Simulation summary

HSE06 on r2SCAN geometries gives an O atom (bonded to 2 In, 1 Ga and 1 Zn; 3.65 Å from the defect) at interstitial H (charge +1; as a hydroxyl; nearest metals Zn at 2.5 Å, In at 2.6 Å, Ga at 2.9 Å, Zn at 2.9 Å and Zn at 3.1 Å) in melt-quenched amorphous InGaZnO₄ (quench rate 3 K/ps) (remark: such values missed their lab check; a learned potential made the glass; includes a lasting rearrangement of the glass) a C_Q(¹⁷O) of -2.81 MHz.